Relaxed structures from a DFT study of C2H4 adsorbed on Rh(100)

They can include metastable forms and reference structures, such as a clean host or a free molecule. Learned potentials proposed many of the starting structures, and made any amorphous part.

A slab (C2H4Rh80), relaxed in rev-vdW-DF2 with the first 48 atoms held:
86
Lattice="10.7803 0 0 0 10.7803 0 0 0 22.5" pbc="T T F"
Rh 0 0 6
Rh 2.695 0 6
Rh 5.39 0 6
Rh 8.085 0 6
Rh 0 2.695 6
Rh 2.695 2.695 6
Rh 5.39 2.695 6
Rh 8.085 2.695 6
Rh 0 5.39 6
Rh 2.695 5.39 6
Rh 5.39 5.39 6
Rh 8.085 5.39 6
Rh 0 8.085 6
Rh 2.695 8.085 6
Rh 5.39 8.085 6
Rh 8.085 8.085 6
Rh 1.347 1.347 7.906
Rh 4.043 1.347 7.906
Rh 6.738 1.347 7.906
Rh 9.433 1.347 7.906
Rh 1.347 4.043 7.906
Rh 4.043 4.043 7.906
Rh 6.738 4.043 7.906
Rh 9.433 4.043 7.906
Rh 1.347 6.738 7.906
Rh 4.043 6.738 7.906
Rh 6.738 6.738 7.906
Rh 9.433 6.738 7.906
Rh 1.347 9.433 7.906
Rh 4.043 9.433 7.906
Rh 6.738 9.433 7.906
Rh 9.433 9.433 7.906
Rh 0 0 9.811
Rh 2.695 0 9.811
Rh 5.39 0 9.811
Rh 8.085 0 9.811
Rh 0 2.695 9.811
Rh 2.695 2.695 9.811
Rh 5.39 2.695 9.811
Rh 8.085 2.695 9.811
Rh 0 5.39 9.811
Rh 2.695 5.39 9.811
Rh 5.39 5.39 9.811
Rh 8.085 5.39 9.811
Rh 0 8.085 9.811
Rh 2.695 8.085 9.811
Rh 5.39 8.085 9.811
Rh 8.085 8.085 9.811
Rh 1.351 1.346 11.744
Rh 4.039 1.346 11.744
Rh 6.736 1.349 11.731
Rh 9.434 1.349 11.731
Rh 1.348 4.043 11.735
Rh 4.042 4.043 11.735
Rh 6.739 4.043 11.73
Rh 9.431 4.043 11.73
Rh 1.351 6.739 11.744
Rh 4.04 6.739 11.744
Rh 6.736 6.736 11.731
Rh 9.434 6.736 11.731
Rh 1.343 9.433 11.739
Rh 4.048 9.433 11.739
Rh 6.74 9.433 11.728
Rh 9.43 9.433 11.728
Rh 5.406 0.005 13.551
Rh 8.085 0 13.554
Rh 10.765 0.005 13.55
Rh 2.695 2.702 13.56
Rh 5.392 2.699 13.556
Rh 8.085 2.693 13.556
Rh 10.779 2.699 13.556
Rh 2.695 5.383 13.56
Rh 5.392 5.386 13.556
Rh 8.085 5.393 13.556
Rh 10.779 5.386 13.556
Rh 2.696 8.108 13.612
Rh 5.406 8.08 13.55
Rh 8.085 8.085 13.554
Rh 10.765 8.08 13.55
Rh 2.695 10.757 13.613
C 2.703 8.701 15.658
C 2.689 10.156 15.657
H 1.792 8.204 16.021
H 3.627 8.224 16.015
H 1.765 10.633 16.016
H 3.6 10.653 16.021

A slab (C2H4Rh80), relaxed in rev-vdW-DF2 with the first 48 atoms held:
86
Lattice="10.7803 0 0 0 10.7803 0 0 0 22.5" pbc="T T F"
Rh 0 0 6
Rh 2.695 0 6
Rh 5.39 0 6
Rh 8.085 0 6
Rh 0 2.695 6
Rh 2.695 2.695 6
Rh 5.39 2.695 6
Rh 8.085 2.695 6
Rh 0 5.39 6
Rh 2.695 5.39 6
Rh 5.39 5.39 6
Rh 8.085 5.39 6
Rh 0 8.085 6
Rh 2.695 8.085 6
Rh 5.39 8.085 6
Rh 8.085 8.085 6
Rh 1.347 1.347 7.906
Rh 4.043 1.347 7.906
Rh 6.738 1.347 7.906
Rh 9.433 1.347 7.906
Rh 1.347 4.043 7.906
Rh 4.043 4.043 7.906
Rh 6.738 4.043 7.906
Rh 9.433 4.043 7.906
Rh 1.347 6.738 7.906
Rh 4.043 6.738 7.906
Rh 6.738 6.738 7.906
Rh 9.433 6.738 7.906
Rh 1.347 9.433 7.906
Rh 4.043 9.433 7.906
Rh 6.738 9.433 7.906
Rh 9.433 9.433 7.906
Rh 0 0 9.811
Rh 2.695 0 9.811
Rh 5.39 0 9.811
Rh 8.085 0 9.811
Rh 0 2.695 9.811
Rh 2.695 2.695 9.811
Rh 5.39 2.695 9.811
Rh 8.085 2.695 9.811
Rh 0 5.39 9.811
Rh 2.695 5.39 9.811
Rh 5.39 5.39 9.811
Rh 8.085 5.39 9.811
Rh 0 8.085 9.811
Rh 2.695 8.085 9.811
Rh 5.39 8.085 9.811
Rh 8.085 8.085 9.811
Rh 1.333 1.337 11.742
Rh 4.044 1.346 11.732
Rh 6.753 1.333 11.749
Rh 9.434 1.352 11.734
Rh 1.351 4.038 11.726
Rh 4.045 4.04 11.729
Rh 6.739 4.041 11.732
Rh 9.432 4.046 11.729
Rh 1.351 6.735 11.721
Rh 4.047 6.734 11.726
Rh 9.432 6.742 11.73
Rh 6.748 6.752 11.742
Rh 1.343 9.434 11.73
Rh 4.039 9.433 11.729
Rh 6.733 9.432 11.734
Rh 9.43 9.435 11.754
Rh 5.374 -0.001 13.548
Rh 0.004 2.716 13.55
Rh 8.086 2.712 13.549
Rh 0.028 8.057 13.538
Rh 5.369 8.081 13.55
Rh 0.038 0.013 13.612
Rh 2.696 2.694 13.554
Rh 5.389 2.696 13.556
Rh 0.003 5.389 13.551
Rh 2.696 5.389 13.552
Rh 5.391 5.389 13.554
Rh 8.087 5.387 13.552
Rh 8.073 8.047 13.611
Rh 2.696 8.082 13.551
Rh 2.698 10.778 13.552
Rh 8.059 0.027 13.666
H 8.569 8.577 15.52
C 8.203 9.643 15.471
H 10.286 10.296 15.52
C 9.22 10.661 15.471
H 9.07 0.793 16.053
H 7.289 9.793 16.052

A slab (C2H4Rh80), relaxed in rev-vdW-DF2 with the first 48 atoms held:
86
Lattice="10.7803 0 0 0 10.7803 0 0 0 22.5" pbc="T T F"
Rh 0 0 6
Rh 2.695 0 6
Rh 5.39 0 6
Rh 8.085 0 6
Rh 0 2.695 6
Rh 2.695 2.695 6
Rh 5.39 2.695 6
Rh 8.085 2.695 6
Rh 0 5.39 6
Rh 2.695 5.39 6
Rh 5.39 5.39 6
Rh 8.085 5.39 6
Rh 0 8.085 6
Rh 2.695 8.085 6
Rh 5.39 8.085 6
Rh 8.085 8.085 6
Rh 1.347 1.347 7.906
Rh 4.043 1.347 7.906
Rh 6.738 1.347 7.906
Rh 9.433 1.347 7.906
Rh 1.347 4.043 7.906
Rh 4.043 4.043 7.906
Rh 6.738 4.043 7.906
Rh 9.433 4.043 7.906
Rh 1.347 6.738 7.906
Rh 4.043 6.738 7.906
Rh 6.738 6.738 7.906
Rh 9.433 6.738 7.906
Rh 1.347 9.433 7.906
Rh 4.043 9.433 7.906
Rh 6.738 9.433 7.906
Rh 9.433 9.433 7.906
Rh 0 0 9.811
Rh 2.695 0 9.811
Rh 5.39 0 9.811
Rh 8.085 0 9.811
Rh 0 2.695 9.811
Rh 2.695 2.695 9.811
Rh 5.39 2.695 9.811
Rh 8.085 2.695 9.811
Rh 0 5.39 9.811
Rh 2.695 5.39 9.811
Rh 5.39 5.39 9.811
Rh 8.085 5.39 9.811
Rh 0 8.085 9.811
Rh 2.695 8.085 9.811
Rh 5.39 8.085 9.811
Rh 8.085 8.085 9.811
Rh 1.345 1.344 11.721
Rh 9.428 1.344 11.725
Rh 4.043 1.352 11.73
Rh 6.727 1.362 11.742
Rh 1.351 4.043 11.729
Rh 6.742 4.042 11.734
Rh 9.436 4.043 11.729
Rh 1.363 6.727 11.742
Rh 4.042 6.743 11.733
Rh 6.723 6.723 11.749
Rh 9.431 6.737 11.732
Rh 1.344 9.428 11.725
Rh 4.043 9.436 11.729
Rh 6.737 9.431 11.732
Rh 9.43 9.43 11.729
Rh 4.045 4.045 11.754
Rh 2.667 2.667 13.538
Rh 8.106 2.691 13.55
Rh 8.102 5.39 13.548
Rh 2.691 8.106 13.55
Rh 5.39 8.102 13.548
Rh 2.692 -0.001 13.55
Rh -0.001 2.692 13.55
Rh 5.402 2.657 13.612
Rh 2.655 5.403 13.613
Rh 10.777 5.388 13.552
Rh 8.086 8.086 13.557
Rh 10.779 8.085 13.554
Rh 5.388 10.777 13.552
Rh 8.084 10.779 13.554
Rh 10.779 10.779 13.553
Rh 5.417 5.418 13.665
H 4.905 3.187 15.517
C 5.266 4.255 15.467
H 3.179 4.894 15.51
C 4.243 5.268 15.462
H 4.387 6.181 16.044
H 6.175 4.409 16.053

A slab (C2H4Rh80), relaxed in rev-vdW-DF2 with the first 48 atoms held:
86
Lattice="10.7803 0 0 0 10.7803 0 0 0 22.5" pbc="T T F"
Rh 0 0 6
Rh 2.695 0 6
Rh 5.39 0 6
Rh 8.085 0 6
Rh 0 2.695 6
Rh 2.695 2.695 6
Rh 5.39 2.695 6
Rh 8.085 2.695 6
Rh 0 5.39 6
Rh 2.695 5.39 6
Rh 5.39 5.39 6
Rh 8.085 5.39 6
Rh 0 8.085 6
Rh 2.695 8.085 6
Rh 5.39 8.085 6
Rh 8.085 8.085 6
Rh 1.347 1.347 7.906
Rh 4.043 1.347 7.906
Rh 6.738 1.347 7.906
Rh 9.433 1.347 7.906
Rh 1.347 4.043 7.906
Rh 4.043 4.043 7.906
Rh 6.738 4.043 7.906
Rh 9.433 4.043 7.906
Rh 1.347 6.738 7.906
Rh 4.043 6.738 7.906
Rh 6.738 6.738 7.906
Rh 9.433 6.738 7.906
Rh 1.347 9.433 7.906
Rh 4.043 9.433 7.906
Rh 6.738 9.433 7.906
Rh 9.433 9.433 7.906
Rh 0 0 9.811
Rh 2.695 0 9.811
Rh 5.39 0 9.811
Rh 8.085 0 9.811
Rh 0 2.695 9.811
Rh 2.695 2.695 9.811
Rh 5.39 2.695 9.811
Rh 8.085 2.695 9.811
Rh 0 5.39 9.811
Rh 2.695 5.39 9.811
Rh 5.39 5.39 9.811
Rh 8.085 5.39 9.811
Rh 0 8.085 9.811
Rh 2.695 8.085 9.811
Rh 5.39 8.085 9.811
Rh 8.085 8.085 9.811
Rh 1.346 1.349 11.732
Rh 9.433 1.344 11.729
Rh 4.04 1.35 11.729
Rh 6.734 1.352 11.725
Rh 4.041 4.044 11.732
Rh 9.432 4.038 11.733
Rh 1.333 4.058 11.749
Rh 6.753 4.054 11.743
Rh 1.352 6.738 11.734
Rh 4.046 6.737 11.729
Rh 6.742 6.737 11.729
Rh 1.337 9.418 11.743
Rh 4.038 9.437 11.725
Rh 6.734 9.436 11.721
Rh 9.433 9.428 11.73
Rh 9.435 6.735 11.754
Rh 0 2.679 13.548
Rh 8.081 2.674 13.55
Rh 2.712 5.391 13.548
Rh 2.716 8.089 13.55
Rh 8.057 8.114 13.538
Rh 2.695 0.002 13.554
Rh 5.389 0.002 13.552
Rh 8.082 0.001 13.551
Rh 10.778 0.004 13.552
Rh 2.696 2.694 13.556
Rh 5.389 2.696 13.554
Rh 5.387 5.392 13.552
Rh 8.046 5.377 13.613
Rh 0.012 8.124 13.613
Rh 5.389 8.089 13.551
Rh 0.028 5.362 13.665
C 9.633 5.514 15.463
H 8.568 5.886 15.508
C 10.655 6.528 15.465
H 10.29 7.596 15.511
H 9.775 4.604 16.051
H 0.783 6.377 16.054

A slab (C2H4Rh80), relaxed in rev-vdW-DF2 with the first 48 atoms held:
86
Lattice="10.7803 0 0 0 10.7803 0 0 0 22.5" pbc="T T F"
Rh 0 0 6
Rh 2.695 0 6
Rh 5.39 0 6
Rh 8.085 0 6
Rh 0 2.695 6
Rh 2.695 2.695 6
Rh 5.39 2.695 6
Rh 8.085 2.695 6
Rh 0 5.39 6
Rh 2.695 5.39 6
Rh 5.39 5.39 6
Rh 8.085 5.39 6
Rh 0 8.085 6
Rh 2.695 8.085 6
Rh 5.39 8.085 6
Rh 8.085 8.085 6
Rh 1.347 1.347 7.906
Rh 4.043 1.347 7.906
Rh 6.738 1.347 7.906
Rh 9.433 1.347 7.906
Rh 1.347 4.043 7.906
Rh 4.043 4.043 7.906
Rh 6.738 4.043 7.906
Rh 9.433 4.043 7.906
Rh 1.347 6.738 7.906
Rh 4.043 6.738 7.906
Rh 6.738 6.738 7.906
Rh 9.433 6.738 7.906
Rh 1.347 9.433 7.906
Rh 4.043 9.433 7.906
Rh 6.738 9.433 7.906
Rh 9.433 9.433 7.906
Rh 0 0 9.811
Rh 2.695 0 9.811
Rh 5.39 0 9.811
Rh 8.085 0 9.811
Rh 0 2.695 9.811
Rh 2.695 2.695 9.811
Rh 5.39 2.695 9.811
Rh 8.085 2.695 9.811
Rh 0 5.39 9.811
Rh 2.695 5.39 9.811
Rh 5.39 5.39 9.811
Rh 8.085 5.39 9.811
Rh 0 8.085 9.811
Rh 2.695 8.085 9.811
Rh 5.39 8.085 9.811
Rh 8.085 8.085 9.811
Rh 1.333 1.333 11.749
Rh 4.041 1.346 11.732
Rh 6.753 1.337 11.742
Rh 9.432 1.352 11.733
Rh 1.346 4.042 11.732
Rh 4.04 4.04 11.729
Rh 6.734 4.039 11.725
Rh 9.433 4.046 11.729
Rh 4.038 6.734 11.725
Rh 6.734 6.735 11.721
Rh 9.433 6.742 11.73
Rh 1.337 6.753 11.743
Rh 1.352 9.432 11.733
Rh 4.046 9.433 11.729
Rh 6.742 9.434 11.73
Rh 9.435 9.435 11.754
Rh 2.712 0 13.548
Rh -0.001 2.712 13.548
Rh 8.081 2.716 13.55
Rh 2.716 8.081 13.55
Rh 8.057 8.057 13.538
Rh 8.046 0.013 13.613
Rh 2.696 2.696 13.556
Rh 5.389 2.695 13.554
Rh 2.694 5.389 13.554
Rh 5.389 5.389 13.553
Rh 8.082 5.389 13.551
Rh 10.778 5.387 13.552
Rh 0.013 8.047 13.613
Rh 5.389 8.082 13.551
Rh 5.386 10.778 13.552
Rh 0.028 0.028 13.666
H 10.291 8.575 15.514
C 10.658 9.642 15.467
H 8.574 10.292 15.512
C 9.64 10.659 15.466
H 9.789 0.79 16.051
H 0.788 9.791 16.053
